Calculated properties

With rev-vdW-DF2//r²SCAN+rVV10, we obtain for the reaction O-SiH2(NHtBu)* + H2O → O-SiH2(OH)* + tBuNH2 (co-reactant's ligand exchange; following O-H* + SiH2(NHtBu)2 → O-SiH2(NHtBu)* + tBuNH2; the grafted Si is bonded to one O of the surface) on a-SiO2 surface, OH coverage 4.1 nm⁻² (1.45 nm² cell) (remark: r2SCAN+rVV10 missed its lab check on barriers; a higher saddle may lie on the way; one patch of a glass that a learned potential made) an E_a from the adsorbed state of 0.25 eV, a relative energy of the transition state (zero = separated reactants) of -0.20 eV and a ΔE‡_overall, largest rise from any state to a subsequent one, desorption step included of 0.25 eV.

Calculations on the reaction SiH2* → SiH* + H* (decomposition of an adsorbed fragment; the group's H moves to a surface Si atom that is bonded to its site) bridging neighbouring atoms of two dimers in one row (Si and Si) on otherwise clean Si(001)-2×1, strained by −1.5% in its plane (2.29 nm² cell) with r²SCAN+rVV10 (remark: this method missed its lab check on barriers; a spin crossing wasn't calculated; a state with two lone dangling bonds may have a lower, spin-polarized form) yield a barrier height of 1.05 eV.